Relaxed structures from a DFT study of BH3 adsorbed on Ir(111) precovered with 7.8 Cl per nm²

They can include metastable forms and reference structures, such as a clean host or a free molecule. Learned potentials proposed many of the starting structures, and made any amorphous part.

A slab (BCl8H3Ir96), relaxed in rev-vdW-DF2 with the first 64 atoms held:
108
Lattice="10.9144 0 0 -5.4572 9.4522 0 0 0 27.5" pbc="T T F"
Ir 1.364 0.788 6
Ir 4.093 0.788 6
Ir 6.822 0.788 6
Ir 9.55 0.788 6
Ir 0 3.151 6
Ir 2.729 3.151 6
Ir 5.457 3.151 6
Ir 8.186 3.151 6
Ir -1.364 5.514 6
Ir 1.364 5.514 6
Ir 4.093 5.514 6
Ir 6.822 5.514 6
Ir -2.729 7.877 6
Ir 0 7.877 6
Ir 2.729 7.877 6
Ir 5.457 7.877 6
Ir 0 0 8.228
Ir 2.729 0 8.228
Ir 5.457 0 8.228
Ir 8.186 0 8.228
Ir -1.364 2.363 8.228
Ir 1.364 2.363 8.228
Ir 4.093 2.363 8.228
Ir 6.822 2.363 8.228
Ir -2.729 4.726 8.228
Ir 0 4.726 8.228
Ir 2.729 4.726 8.228
Ir 5.457 4.726 8.228
Ir -4.093 7.089 8.228
Ir -1.364 7.089 8.228
Ir 1.364 7.089 8.228
Ir 4.093 7.089 8.228
Ir 0 1.575 10.456
Ir 2.729 1.575 10.456
Ir 5.457 1.575 10.456
Ir 8.186 1.575 10.456
Ir -1.364 3.938 10.456
Ir 1.364 3.938 10.456
Ir 4.093 3.938 10.456
Ir 6.822 3.938 10.456
Ir -2.729 6.301 10.456
Ir 0 6.301 10.456
Ir 2.729 6.301 10.456
Ir 5.457 6.301 10.456
Ir -4.093 8.665 10.456
Ir -1.364 8.665 10.456
Ir 1.364 8.665 10.456
Ir 4.093 8.665 10.456
Ir 1.364 0.788 12.684
Ir 4.093 0.788 12.684
Ir 6.822 0.788 12.684
Ir 9.55 0.788 12.684
Ir 0 3.151 12.684
Ir 2.729 3.151 12.684
Ir 5.457 3.151 12.684
Ir 8.186 3.151 12.684
Ir -1.364 5.514 12.684
Ir 1.364 5.514 12.684
Ir 4.093 5.514 12.684
Ir 6.822 5.514 12.684
Ir -2.729 7.877 12.684
Ir 0 7.877 12.684
Ir 2.729 7.877 12.684
Ir 5.457 7.877 12.684
Ir 8.193 0.009 14.903
Ir 6.833 2.344 14.95
Ir 9.551 2.344 14.947
Ir 1.355 2.359 14.897
Ir 4.115 2.36 14.901
Ir 0.008 4.717 14.943
Ir 2.734 4.741 14.902
Ir 5.458 4.715 14.94
Ir 8.191 4.711 14.852
Ir -1.352 7.071 14.917
Ir 1.355 7.084 14.89
Ir 4.112 7.084 14.888
Ir 6.82 7.071 14.915
Ir -2.724 9.447 14.869
Ir 0.009 9.438 14.95
Ir 5.457 9.439 14.955
Ir 2.737 1.555 17.01
Ir 2.735 6.297 17.035
Ir 0.036 1.558 17.144
Ir 5.441 1.561 17.144
Ir -1.308 3.902 17.118
Ir 1.387 3.946 17.081
Ir 4.09 3.948 17.083
Ir 6.792 3.909 17.12
Ir -2.721 6.279 17.076
Ir -4.065 8.651 17.086
Ir -1.37 8.653 17.086
Ir 1.343 8.662 17.066
Ir 4.131 8.66 17.072
Ir 8.194 1.557 17.191
Ir 0.008 6.294 17.164
Ir 5.468 6.292 17.151
B 8.203 4.683 18.507
H 7.092 4.048 18.898
H -1.611 4.051 18.906
H -2.715 5.917 18.915
Cl 2.736 7.869 18.935
Cl 2.739 3.835 19.102
Cl -2.718 8.748 19.113
Cl 0.296 1.533 19.434
Cl 5.187 1.533 19.434
Cl 8.199 1.517 19.486
Cl 0.034 6.31 19.486
Cl 5.45 6.309 19.476

A slab (BCl8H3Ir96), relaxed in rev-vdW-DF2 with the first 64 atoms held:
108
Lattice="10.9144 0 0 -5.4572 9.4522 0 0 0 27.5" pbc="T T F"
Ir 1.364 0.788 6
Ir 4.093 0.788 6
Ir 6.822 0.788 6
Ir 9.55 0.788 6
Ir 0 3.151 6
Ir 2.729 3.151 6
Ir 5.457 3.151 6
Ir 8.186 3.151 6
Ir -1.364 5.514 6
Ir 1.364 5.514 6
Ir 4.093 5.514 6
Ir 6.822 5.514 6
Ir -2.729 7.877 6
Ir 0 7.877 6
Ir 2.729 7.877 6
Ir 5.457 7.877 6
Ir 0 0 8.228
Ir 2.729 0 8.228
Ir 5.457 0 8.228
Ir 8.186 0 8.228
Ir -1.364 2.363 8.228
Ir 1.364 2.363 8.228
Ir 4.093 2.363 8.228
Ir 6.822 2.363 8.228
Ir -2.729 4.726 8.228
Ir 0 4.726 8.228
Ir 2.729 4.726 8.228
Ir 5.457 4.726 8.228
Ir -4.093 7.089 8.228
Ir -1.364 7.089 8.228
Ir 1.364 7.089 8.228
Ir 4.093 7.089 8.228
Ir 0 1.575 10.456
Ir 2.729 1.575 10.456
Ir 5.457 1.575 10.456
Ir 8.186 1.575 10.456
Ir -1.364 3.938 10.456
Ir 1.364 3.938 10.456
Ir 4.093 3.938 10.456
Ir 6.822 3.938 10.456
Ir -2.729 6.301 10.456
Ir 0 6.301 10.456
Ir 2.729 6.301 10.456
Ir 5.457 6.301 10.456
Ir -4.093 8.665 10.456
Ir -1.364 8.665 10.456
Ir 1.364 8.665 10.456
Ir 4.093 8.665 10.456
Ir 1.364 0.788 12.684
Ir 4.093 0.788 12.684
Ir 6.822 0.788 12.684
Ir 9.55 0.788 12.684
Ir 0 3.151 12.684
Ir 2.729 3.151 12.684
Ir 5.457 3.151 12.684
Ir 8.186 3.151 12.684
Ir -1.364 5.514 12.684
Ir 1.364 5.514 12.684
Ir 4.093 5.514 12.684
Ir 6.822 5.514 12.684
Ir -2.729 7.877 12.684
Ir 0 7.877 12.684
Ir 2.729 7.877 12.684
Ir 5.457 7.877 12.684
Ir 5.465 0.003 14.876
Ir 9.545 2.342 14.91
Ir 4.085 2.365 14.88
Ir 6.83 2.355 14.937
Ir 0.008 4.724 14.913
Ir 2.739 4.719 14.862
Ir 5.473 4.733 14.862
Ir 8.187 4.715 14.917
Ir -1.378 7.073 14.888
Ir 1.382 7.082 14.876
Ir 4.101 7.093 14.949
Ir -2.743 9.441 14.935
Ir 1.374 2.374 14.963
Ir -4.088 7.097 14.962
Ir 5.457 9.438 14.954
Ir 2.742 9.45 14.964
Ir 4.101 3.939 17.011
Ir -0.007 6.293 17.029
Ir -1.373 8.643 17.032
Ir -0.004 1.558 17.142
Ir 2.768 1.577 17.099
Ir 5.444 1.586 17.076
Ir -1.362 3.924 17.122
Ir 6.82 3.935 17.063
Ir 2.724 6.258 17.055
Ir 5.461 6.284 17.082
Ir 1.376 8.661 17.059
Ir 8.146 1.569 17.155
Ir -2.696 6.264 17.158
Ir 4.084 8.634 17.168
Ir -4.08 8.674 17.171
Ir 1.379 3.911 17.267
B -0.042 3.09 18.673
H -0.131 1.581 18.792
H -1.345 3.809 18.778
Cl 5.513 4.781 19.029
Cl 0.056 7.924 18.974
Cl 4.122 1.601 19.145
Cl 2.139 5.213 19.182
Cl 3.881 8.289 19.435
Cl 7.849 1.738 19.452
Cl -2.533 6.075 19.467
Cl -3.927 8.887 19.452
H 0.132 3.194 19.858

A slab (BCl8H3Ir96), relaxed in rev-vdW-DF2 with the first 64 atoms held:
108
Lattice="10.9144 0 0 -5.4572 9.4522 0 0 0 27.5" pbc="T T F"
Ir 1.364 0.788 6
Ir 4.093 0.788 6
Ir 6.822 0.788 6
Ir 9.55 0.788 6
Ir 0 3.151 6
Ir 2.729 3.151 6
Ir 5.457 3.151 6
Ir 8.186 3.151 6
Ir -1.364 5.514 6
Ir 1.364 5.514 6
Ir 4.093 5.514 6
Ir 6.822 5.514 6
Ir -2.729 7.877 6
Ir 0 7.877 6
Ir 2.729 7.877 6
Ir 5.457 7.877 6
Ir 0 0 8.228
Ir 2.729 0 8.228
Ir 5.457 0 8.228
Ir 8.186 0 8.228
Ir -1.364 2.363 8.228
Ir 1.364 2.363 8.228
Ir 4.093 2.363 8.228
Ir 6.822 2.363 8.228
Ir -2.729 4.726 8.228
Ir 0 4.726 8.228
Ir 2.729 4.726 8.228
Ir 5.457 4.726 8.228
Ir -4.093 7.089 8.228
Ir -1.364 7.089 8.228
Ir 1.364 7.089 8.228
Ir 4.093 7.089 8.228
Ir 0 1.575 10.456
Ir 2.729 1.575 10.456
Ir 5.457 1.575 10.456
Ir 8.186 1.575 10.456
Ir -1.364 3.938 10.456
Ir 1.364 3.938 10.456
Ir 4.093 3.938 10.456
Ir 6.822 3.938 10.456
Ir -2.729 6.301 10.456
Ir 0 6.301 10.456
Ir 2.729 6.301 10.456
Ir 5.457 6.301 10.456
Ir -4.093 8.665 10.456
Ir -1.364 8.665 10.456
Ir 1.364 8.665 10.456
Ir 4.093 8.665 10.456
Ir 1.364 0.788 12.684
Ir 4.093 0.788 12.684
Ir 6.822 0.788 12.684
Ir 9.55 0.788 12.684
Ir 0 3.151 12.684
Ir 2.729 3.151 12.684
Ir 5.457 3.151 12.684
Ir 8.186 3.151 12.684
Ir -1.364 5.514 12.684
Ir 1.364 5.514 12.684
Ir 4.093 5.514 12.684
Ir 6.822 5.514 12.684
Ir -2.729 7.877 12.684
Ir 0 7.877 12.684
Ir 2.729 7.877 12.684
Ir 5.457 7.877 12.684
Ir 8.178 0.01 14.894
Ir 4.109 2.348 14.935
Ir -1.355 2.356 14.928
Ir 1.371 2.364 14.878
Ir -2.721 4.72 14.852
Ir 0.012 4.725 14.934
Ir 2.737 4.745 14.9
Ir 5.465 4.716 14.937
Ir -4.081 7.087 14.934
Ir -1.343 7.082 14.947
Ir 1.354 7.09 14.892
Ir 4.111 7.079 14.88
Ir -2.707 9.437 14.898
Ir 5.444 9.437 14.9
Ir 6.834 2.349 14.95
Ir 0.006 9.447 14.972
Ir 2.75 1.553 17.037
Ir 2.744 6.3 17.028
Ir 4.117 8.662 17.044
Ir 0.001 1.578 17.056
Ir -1.308 3.908 17.107
Ir 1.394 3.938 17.079
Ir 6.805 3.923 17.114
Ir 4.09 3.953 17.087
Ir -2.722 6.318 17.11
Ir -4.099 8.639 17.062
Ir 1.359 8.672 17.076
Ir 5.465 1.585 17.171
Ir 8.221 1.566 17.158
Ir 0.026 6.276 17.166
Ir 5.475 6.296 17.15
Ir -1.361 8.645 17.167
B -2.702 4.708 18.506
H -1.602 4.077 18.897
H 7.126 4.079 18.917
H -2.695 5.967 18.909
Cl 2.736 7.878 18.935
Cl 1.25 0.76 18.985
Cl 2.743 3.904 19.119
Cl 8.571 1.514 19.456
Cl 5.39 1.824 19.453
Cl 0.196 6.062 19.466
Cl 5.479 6.366 19.475
Cl -1.572 8.58 19.457

A slab (BCl8H3Ir96), relaxed in rev-vdW-DF2 with the first 64 atoms held:
108
Lattice="10.9144 0 0 -5.4572 9.4522 0 0 0 27.5" pbc="T T F"
Ir 1.364 0.788 6
Ir 4.093 0.788 6
Ir 6.822 0.788 6
Ir 9.55 0.788 6
Ir 0 3.151 6
Ir 2.729 3.151 6
Ir 5.457 3.151 6
Ir 8.186 3.151 6
Ir -1.364 5.514 6
Ir 1.364 5.514 6
Ir 4.093 5.514 6
Ir 6.822 5.514 6
Ir -2.729 7.877 6
Ir 0 7.877 6
Ir 2.729 7.877 6
Ir 5.457 7.877 6
Ir 0 0 8.228
Ir 2.729 0 8.228
Ir 5.457 0 8.228
Ir 8.186 0 8.228
Ir -1.364 2.363 8.228
Ir 1.364 2.363 8.228
Ir 4.093 2.363 8.228
Ir 6.822 2.363 8.228
Ir -2.729 4.726 8.228
Ir 0 4.726 8.228
Ir 2.729 4.726 8.228
Ir 5.457 4.726 8.228
Ir -4.093 7.089 8.228
Ir -1.364 7.089 8.228
Ir 1.364 7.089 8.228
Ir 4.093 7.089 8.228
Ir 0 1.575 10.456
Ir 2.729 1.575 10.456
Ir 5.457 1.575 10.456
Ir 8.186 1.575 10.456
Ir -1.364 3.938 10.456
Ir 1.364 3.938 10.456
Ir 4.093 3.938 10.456
Ir 6.822 3.938 10.456
Ir -2.729 6.301 10.456
Ir 0 6.301 10.456
Ir 2.729 6.301 10.456
Ir 5.457 6.301 10.456
Ir -4.093 8.665 10.456
Ir -1.364 8.665 10.456
Ir 1.364 8.665 10.456
Ir 4.093 8.665 10.456
Ir 1.364 0.788 12.684
Ir 4.093 0.788 12.684
Ir 6.822 0.788 12.684
Ir 9.55 0.788 12.684
Ir 0 3.151 12.684
Ir 2.729 3.151 12.684
Ir 5.457 3.151 12.684
Ir 8.186 3.151 12.684
Ir -1.364 5.514 12.684
Ir 1.364 5.514 12.684
Ir 4.093 5.514 12.684
Ir 6.822 5.514 12.684
Ir -2.729 7.877 12.684
Ir 0 7.877 12.684
Ir 2.729 7.877 12.684
Ir 5.457 7.877 12.684
Ir 0.011 -0.001 14.908
Ir 8.181 0.009 14.876
Ir -1.365 2.37 14.883
Ir 6.827 2.354 14.947
Ir -2.736 4.743 14.857
Ir -0.001 4.712 14.893
Ir 2.746 4.713 14.941
Ir 5.463 4.715 14.945
Ir -4.083 7.085 14.868
Ir -1.335 7.079 14.917
Ir 1.36 7.081 14.88
Ir 4.103 7.075 14.877
Ir 2.743 0 14.968
Ir 5.454 0.003 14.964
Ir 1.376 2.357 14.964
Ir 4.103 2.356 14.994
Ir 2.76 6.291 17.038
Ir 4.102 8.656 17
Ir -0.008 1.58 17.094
Ir 8.212 1.56 17.081
Ir -1.374 3.931 17.071
Ir 1.343 3.934 17.102
Ir 6.815 3.933 17.141
Ir -2.711 6.293 17.098
Ir 0.015 6.265 17.082
Ir 5.484 6.306 17.081
Ir -4.079 8.631 17.087
Ir -1.35 8.621 17.134
Ir 1.362 8.653 17.062
Ir 2.704 1.566 17.174
Ir 5.493 1.553 17.177
Ir 4.107 3.959 17.167
B -2.724 4.748 18.589
H -1.528 3.939 18.74
H 6.923 3.897 18.79
Cl 2.628 7.848 18.996
Cl 6.066 7.56 19.136
Cl 9.599 1.359 19.153
Cl 0.809 5.112 19.159
Cl 2.361 1.538 19.442
Cl 4.143 4.328 19.443
Cl -1.368 8.106 19.394
Cl 5.83 1.444 19.454
H -2.717 5.123 19.733

A slab (Cl8Ir96), relaxed in rev-vdW-DF2 with the first 64 atoms held:
104
Lattice="10.9144 0 0 -5.4572 9.4522 0 0 0 27.5" pbc="T T F"
Ir 1.364 0.788 6
Ir 4.093 0.788 6
Ir 6.822 0.788 6
Ir 9.55 0.788 6
Ir 0 3.151 6
Ir 2.729 3.151 6
Ir 5.457 3.151 6
Ir 8.186 3.151 6
Ir -1.364 5.514 6
Ir 1.364 5.514 6
Ir 4.093 5.514 6
Ir 6.822 5.514 6
Ir -2.729 7.877 6
Ir 0 7.877 6
Ir 2.729 7.877 6
Ir 5.457 7.877 6
Ir 0 0 8.228
Ir 2.729 0 8.228
Ir 5.457 0 8.228
Ir 8.186 0 8.228
Ir -1.364 2.363 8.228
Ir 1.364 2.363 8.228
Ir 4.093 2.363 8.228
Ir 6.822 2.363 8.228
Ir -2.729 4.726 8.228
Ir 0 4.726 8.228
Ir 2.729 4.726 8.228
Ir 5.457 4.726 8.228
Ir -4.093 7.089 8.228
Ir -1.364 7.089 8.228
Ir 1.364 7.089 8.228
Ir 4.093 7.089 8.228
Ir 0 1.575 10.456
Ir 2.729 1.575 10.456
Ir 5.457 1.575 10.456
Ir 8.186 1.575 10.456
Ir -1.364 3.938 10.456
Ir 1.364 3.938 10.456
Ir 4.093 3.938 10.456
Ir 6.822 3.938 10.456
Ir -2.729 6.301 10.456
Ir 0 6.301 10.456
Ir 2.729 6.301 10.456
Ir 5.457 6.301 10.456
Ir -4.093 8.665 10.456
Ir -1.364 8.665 10.456
Ir 1.364 8.665 10.456
Ir 4.093 8.665 10.456
Ir 1.364 0.788 12.684
Ir 4.093 0.788 12.684
Ir 6.822 0.788 12.684
Ir 9.55 0.788 12.684
Ir 0 3.151 12.684
Ir 2.729 3.151 12.684
Ir 5.457 3.151 12.684
Ir 8.186 3.151 12.684
Ir -1.364 5.514 12.684
Ir 1.364 5.514 12.684
Ir 4.093 5.514 12.684
Ir 6.822 5.514 12.684
Ir -2.729 7.877 12.684
Ir 0 7.877 12.684
Ir 2.729 7.877 12.684
Ir 5.457 7.877 12.684
Ir 5.474 0.015 14.891
Ir 1.372 2.357 14.934
Ir 4.096 2.359 14.858
Ir 6.832 2.363 14.948
Ir 9.545 2.359 14.939
Ir 0.008 4.715 14.881
Ir 2.738 4.728 14.874
Ir 5.459 4.731 14.877
Ir 8.18 4.715 14.88
Ir -4.084 7.097 14.944
Ir -1.364 7.093 14.873
Ir 1.373 7.09 14.911
Ir -2.726 9.448 14.944
Ir 4.097 7.091 14.963
Ir 2.742 9.449 14.973
Ir 5.457 9.43 14.954
Ir 4.097 3.928 17.01
Ir -2.709 6.307 17.045
Ir 0.011 6.289 17.007
Ir 0.016 1.582 17.081
Ir 2.724 1.583 17.093
Ir 5.446 1.601 17.064
Ir -1.344 3.902 17.076
Ir 1.381 3.915 17.103
Ir 6.804 3.943 17.084
Ir 2.736 6.266 17.093
Ir 5.464 6.28 17.099
Ir -1.334 8.663 17.076
Ir 1.363 8.672 17.098
Ir 8.197 1.592 17.16
Ir 4.095 8.645 17.176
Ir -4.061 8.665 17.161
Cl -1.446 5.429 18.997
Cl 4.062 2.067 19.088
Cl 2.042 5.087 19.146
Cl 6.046 5.095 19.14
Cl 0.065 8.493 19.131
Cl 8.112 1.881 19.45
Cl 3.901 8.304 19.441
Cl -3.768 8.675 19.448
